First-principles data

At the HSE06 hybrid DFT level, the (001) Ag₅In₄ surface in P1̄ (slab thickness = 8.8 Å) (remark: doubtful: it includes the strain energy of another functional's geometry) shows a surface energy of 0.68 J/m².
According to PET-OMat-S (machine-learned potential), the (001) surface of Al12Si in Im-3 (3.8 Å film) has a surface energy of 0.87 J/m².
According to SevenNet-l3i5 (machine-learned potential), a (001) slab of LiO (lithium peroxide) in Pnma (slab thickness = 12.3 Å) has a surface energy of 0.58 J/m².
At the DFT (PBEsol) level, the (100) Rh₄Ni₃Ge surface in I4/mmm (slab thickness = 5.7 Å) shows a surface energy of 2.33 J/m².
At the r2SCAN meta-GGA level, the (101) CoIn₂ surface in I4/mcm (slab thickness = 10.5 Å) (remark: doubtful: it includes the strain energy of another functional's geometry) shows a surface energy of 0.81 J/m².
At the DFT (PBEsol) level, the (100) MnVSb₂O₈ surface in Cmmm (slab thickness = 9.7 Å) shows a surface energy of 0.49 J/m².
According to SevenNet-l3i5 (machine-learned potential), the (100) Rh₂ZnIn₂ surface in P4/mbm (slab thickness = 9.8 Å) has a surface energy of 1.40 J/m².
At the HSEsol level, the (101) Ru₂IrSi₃ surface in P4/mmm (slab thickness = 8.4 Å) (remark: doubtful: it includes the strain energy of another functional's geometry) shows a surface energy of 2.12 J/m².
According to r2SCAN meta-GGA, the (112̄0) BaYPt₂P₂ surface in P3̄m1 (slab thickness = 4.1 Å) has a surface energy of 1.08 J/m².
At the r2SCAN+rVV10 level, the (101̄1) TaCo₆Si₆ surface in P6/mmm (slab thickness = 3.6 Å) shows a surface energy of 2.44 J/m².
According to HSE06 hybrid DFT, the (101̄0) Zr₆Ga₂Al surface in P6̄2m (slab thickness = 13.0 Å) (remark: doubtful: it includes the strain energy of another functional's geometry) has a surface energy of 1.97 J/m².
According to r2SCAN meta-GGA, the (112̄0) CaYS₂ surface in P6₃/mmc (slab thickness = 9.7 Å) has a surface energy of 1.06 J/m².
According to DFT (PBEsol), the (110) Ca₂AgIn surface in Fm3̄m (slab thickness = 7.9 Å) has a surface energy of 0.73 J/m².
According to HSE06 hybrid DFT, the (100) surface of NaCd2InS4 in I-42m (9.0 Å film) has a surface energy of 0.56 J/m².
At the HSE06 hybrid DFT level, a (010) slab of Sc₂S₃ (scandium sesquisulfide) in C2/c (slab thickness = 21.7 Å) shows a surface energy of 0.46 J/m².
According to DFT (PBEsol), the (001) CoGa₂Al₆ surface in Immm (slab thickness = 12.5 Å) has a surface energy of 1.00 J/m².